Simulation summary

- the reactant complex of the gas-phase ligand exchange MoBr4 + SiCl4 → MoBr3Cl + SiBrCl3, triplet: ωB97X-D3(BJ) d(Mo–Br) for the bond broken by the reaction 2.36 angstrom, Mo–Br Mayer BO (bond cleaved in the reaction) 1.15, d(Si–Cl) for the bond broken by the reaction 2.02 angstrom, Si–Cl Mayer BO (bond cleaved in the reaction) 1.20, d(Mo–Cl) for the bond formed by the reaction 3.63 angstrom, Mayer bond order of the new Mo–Cl bond made by the reaction 0.06
- the gas-phase insertion MoBr4 + SiH2 → Mo(SiH2Br)Br3: ωB97X-D3(BJ) length of the reacting Mo–Br bond in the first reactant 2.36 angstrom, Mo–Br Mayer bond order in the first reactant (reacting bond) 1.17, Hirshfeld atomic charge on molybdenum in reactant 1 0.49 e
- activated complex in the gas-phase protolytic reaction MoBr$_{4}$ + (CH$_{3}$)$_{3}$CNH$_{2}$ → Mo((CH$_{3}$)$_{3}$CNH)Br$_{3}$ + HBr, triplet path: ωB97X-D3(BJ) length of the Mo-Br bond being cleaved 3.35 angstrom, Mayer bond order for the Mo-Br bond being cleaved 0.25, length of the H-N bond being cleaved 1.51 angstrom, Mayer bond order for the H-N bond being cleaved 0.17, r(Mo–N) for the bond being formed 1.97 angstrom, MBO(Mo···N) for the bond being formed 0.91